Calculated properties

- K2TiSe3 [Cmc21]: DFT-PBE computed minimum direct band gap 0.84 eV
- BeCN2 [Cmc21]: hybrid DFT (HSE06) computed minimum direct band gap 5.78 eV
- Na2Se [P-62m]: hybrid DFT (HSE06) computed minimum direct band gap 2.42 eV
- LiCuMoO4 [I-4]: hybrid DFT (HSE06) computed minimum direct band gap 2.45 eV
- RbLi3GeO4 [P-1]: hybrid DFT (HSE06) computed minimum direct band gap 5.53 eV
- cubic perovskite RbCaH3: hybrid DFT (HSE06) computed minimum direct band gap 4.46 eV
- Rb2NiO2 [I4/mmm]: DFT (r2SCAN) computed minimum direct band gap 2.04 eV
- CrV2O6 [Pc]: r2SCAN+U computed minimum direct band gap 0.70 eV